Calculated properties

crystal; space group; functional; result
BaAl2SnO6; P4/mmm; SevenNet-l3i5 (machine-learned potential); formation energy -2.2 eV per atom
SrPb2TeO6; Fm-3m; PBE; volume 16 Å³ per atom